First-principles data

GGA-PBEsol predicts that B2NP (space group P-4m2) (remark: doubtful) has a mean high-frequency relative permittivity of 8.506, an isotropic average of the lattice thermal conductivity tensor at 300 K of 95.21 W/(m·K), a κ_lat ⊥ c at 300 K of 104.3 W/(m·K), a lattice contribution to the c-axis thermal conductivity at 300 K of 77.04 W/(m·K), an isotropic average of the lattice thermal conductivity tensor at 300 K in the absence of isotopic disorder of 100.8 W/(m·K) and an isotropically averaged refractive index n(λ → ∞) of 2.917.
GGA-PBEsol gives CsNaMg2Sb2 (space group #99) (remark: doubtful) a mean high-frequency relative permittivity of 8.175 and an isotropically averaged refractive index n(λ → ∞) of 2.859.
GGA-PBEsol predicts that ZnGaAlS3O (space group #1) has a mean high-frequency relative permittivity of 5.321 and an isotropically averaged refractive index n(λ → ∞) of 2.307.
GGA-PBEsol gives Ba3SrCd2Sb4 (space group #8) (remark: doubtful) a mean high-frequency relative permittivity of 12.43 and an isotropically averaged refractive index n(λ → ∞) of 3.526.
GGA-PBEsol predicts that CsTlHfF6 (space group #149) has a mean high-frequency relative permittivity of 2.195, an isotropically averaged refractive index n(λ → ∞) of 1.481 and a signed birefringence (nε − nω) of -0.088.
r²SCAN predicts that Au2GeSiS4 (space group #42) (remark: doubtful) has a mean high-frequency relative permittivity of 9.505 and an isotropically averaged refractive index n(λ → ∞) of 3.083.
GGA-PBEsol gives rock-salt calcium telluride (space group #225) a mean high-frequency relative permittivity of 6.859, an isotropically averaged refractive index n(λ → ∞) of 2.619 and a signed birefringence (nε − nω) of 0.000.
GGA-PBEsol predicts that NaMgAt3 (space group #194) (at 3 GPa) (remark: doubtful) has a mean high-frequency relative permittivity of 5.353 and an isotropically averaged refractive index n(λ → ∞) of 2.314.
GGA-PBEsol gives CsVOBrCl3 (space group P1) (-2% biaxial strain in the (100) plane) (remark: doubtful) a mean high-frequency relative permittivity of 3.886 and an isotropically averaged refractive index n(λ → ∞) of 1.971.
SG4 gives KYPo2 (space group #194) a mean high-frequency relative permittivity of 8.213, an isotropically averaged refractive index n(λ → ∞) of 2.866 and a signed birefringence (nε − nω) of -0.554.
r2SCAN+D3(BJ)-ATM gives SrSnV2O8 (space group #164) (-1.5% biaxial strain in the (11-20) plane) a mean high-frequency relative permittivity of 3.459 and an isotropically averaged refractive index n(λ → ∞) of 1.860.
GGA-PBEsol gives Sc3InGa2N6 (space group #156) (remark: doubtful) a mean high-frequency relative permittivity of 10.30 and an isotropically averaged refractive index n(λ → ∞) of 3.210.
GGA-PBEsol gives MgSbAs (space group #33) (remark: doubtful) a mean high-frequency relative permittivity of 11.10 and an isotropically averaged refractive index n(λ → ∞) of 3.331.
GGA-PBEsol predicts that AgPO3 (silver metaphosphate) (space group #12) (remark: doubtful) has a mean high-frequency relative permittivity of 4.548 and an isotropically averaged refractive index n(λ → ∞) of 2.133.
r2SCAN+D3(BJ) predicts that Ca2ZnPAs (space group #36) has a mean high-frequency relative permittivity of 8.803 and an isotropically averaged refractive index n(λ → ∞) of 2.967.
r²SCAN predicts that K2SnGeBr6 (space group #146) (remark: doubtful: this method may have relaxed the cell to another structure than the given one) has a mean high-frequency relative permittivity of 3.517.
HLE16 gives Rb3YCl6 (space group #148) (on the lattice of Rb3YBr6) a mean high-frequency relative permittivity of 1.932, an isotropically averaged refractive index n(λ → ∞) of 1.390 and a signed birefringence (nε − nω) of 0.017.
r²SCAN predicts that BaSrI3Cl (space group #160) has a mean high-frequency relative permittivity of 3.344, an isotropically averaged refractive index n(λ → ∞) of 1.829 and a signed birefringence (nε − nω) of -0.004.
GGA-PBEsol gives Al4NP2As (space group Pmm2) (+1% uniaxial strain along [001], other dimensions held) (remark: doubtful) a mean high-frequency relative permittivity of 9.257 and an isotropically averaged refractive index n(λ → ∞) of 3.042.
GGA-PBEsol gives Al6AsN5 (space group #157) a mean high-frequency relative permittivity of 5.879, an isotropic average of the lattice thermal conductivity tensor at 300 K of 44.44 W/(m·K), a κ_lat ⊥ c at 300 K of 42.94 W/(m·K), a lattice contribution to the c-axis thermal conductivity at 300 K of 47.43 W/(m·K), an isotropic average of the lattice thermal conductivity tensor at 300 K in the absence of isotopic disorder of 44.45 W/(m·K) and an isotropically averaged refractive index n(λ → ∞) of 2.425.
GGA-PBEsol gives SrBi2O6 (space group #162) a mean high-frequency relative permittivity of 4.456 and an isotropically averaged refractive index n(λ → ∞) of 2.111.
GGA-PBEsol gives MgZn3Si4O12 (space group #5) a mean high-frequency relative permittivity of 2.642 and an isotropically averaged refractive index n(λ → ∞) of 1.625.
GGA-PBEsol predicts that K2Ba2BiSb (space group #115) (-2.25% biaxial strain in the (100) plane) (remark: doubtful) has a mean high-frequency relative permittivity of 6.573 and an isotropically averaged refractive index n(λ → ∞) of 2.564.
r²SCAN predicts that KCaBi (space group P4/nmm) has a mean high-frequency relative permittivity of 6.172 and an isotropically averaged refractive index n(λ → ∞) of 2.484.